Computed values

With GGA-PBEsol, we obtain for interstitial N at the coincidence interface of tetragonal MoSi2(110) with Ti(0001) (one solute atom per 0.71 nm², matched at 4:9 surface cells, rotated by 0.1°, Ti strained by 2.8% and 2.5%) (remark: the same calculation in r2SCAN missed its lab check; an idealized interface, with no sites tried inside the Ti; the conductor would break within itself first) a Rice-Wang change in work of separation per solute atom, solute on the MoSi₂ fracture surface (negative if embrittling) of 1.31 eV. Calculations on the gas-phase dissociative ionization e⁻ + AsMe2(NCO) → AsMe2⁺ + NCO + 2 e⁻ with B2GP-PLYP-D3(BJ)//ωB97X-D3(BJ) (remark: not checked against measurements) yield a thermochemical threshold at 0 K of 11.44 eV. Calculations on interstitially incorporated Ru in amorphous HfO₂ (q = +2, midgap Fermi level, mean over the most stable site in each supercell) with r2SCAN meta-GGA (remark: not checked against measurements; a learned potential made the glass) yield a solution energy with bulk ruthenium as the reference state of 2.66 eV and a dissolution energy with respect to a free Ru atom of -3.61 eV. With r²SCAN+rVV10, we obtain for one He atom in BPSG with an atomic ratio B:P:Si = 3:2:14 (modeled as Si₂₈B₆P₄O₇₅) (at one cell's bottleneck, in a ring of 5 Si, 1 B, 1 P and 7 O atoms, centred 2.23 Å from the nearest atom of the undisturbed glass, closest contact He to B 2.41 Å) (remark: not checked against measurements; the glass is a bond-switching model) an activation energy of permeability (peak of the lowest-barrier path across the glass, gas-phase reference) of 0.14 eV, a diffusion barrier (highest point on the lowest-barrier path through the glass, relative to the lowest-energy site) of 0.19 eV and a zero-point vibrational energy correction to the permeation barrier height of 0.04 eV.